Within r2SCANh, tetragonal Be2SiP2Se in I-4m2 is found to have a heat of formation of -0.6 eV/atom.

Within DFT (r2SCAN), monoclinic Mo4Ta2C3N3 in Cm is found to have a heat of formation of -0.6 eV/atom.

orthorhombic ZnBe2Po3 in Fdd2 was studied in DFT (r2SCAN), where its heat of formation equals -0.2 eV/atom.

vacancy-ordered double perovskite Cs2TeCl6 in Fm-3m was studied in rev-vdW-DF2, where its heat of formation equals -1.5 eV/atom.

Within DFT (r2SCAN), orthorhombic CdZr3O in Cmcm is found to have a heat of formation of -1.2 eV/atom.

Within hybrid DFT (HSE06), trigonal NbAl2LaSr2O9 in P-3m1 is found to have a heat of formation of -3.2 eV/atom.

Within DFT (r2SCAN), monoclinic BiZn2Sb3 in P2_1/c is found to have a heat of formation of -0.1 eV/atom.

Within DFT (r2SCAN), monoclinic Ir8V3NbSc4Sb8 in C2 is found to have a heat of formation of -0.8 eV/atom.